Calculated properties

* Ca₇CuPt₂O₁₂ (space group C2, #5): r2SCAN rms displacement u_rms of Pt along [100] at T = 298 K 0.056 Å, Pt rms displacement from equilibrium along b, ⟨u_b²⟩^(1/2), at 298 K 0.059 Å, root mean square atomic displacement (Pt, ∥ c, 298 K) 0.055 Å, rms displacement u_rms of O along [100] at T = 298 K 0.086 Å, O rms displacement from equilibrium along b, ⟨u_b²⟩^(1/2), at 298 K 0.096 Å, root mean square atomic displacement (O, ∥ c, 298 K) 0.086 Å